First-principles data

a-InGaZnO4 (cooling rate 270 K/ps), O atom (bonded to 2 In and 1 Zn; 2.42 Å from the defect) at an O vacancy (charge +2; the missing O was bonded to 3 In; nearest metals In at 2.3 Å, In at 2.5 Å, In at 2.7 Å, In at 3.2 Å and Ga at 3.5 Å) | LAK on r2SCAN geometries (remark: such values missed their lab check; a learned potential made the glass) | ¹⁷O quadrupolar coupling constant C_Q: 6.06 MHz
otherwise H-terminated Si(110), reaction SnCl4(g) → SnCl3* + Cl* (dissociative adsorption) at two bonded surface atoms (bare Si and bare Si), cell cross-section 1.25 nm² parallel to the surface | rev-vdW-DF2//r2SCAN+rVV10 (remark: not checked against measurements) | E_rxn (product vs. separated reactants): -2.99 eV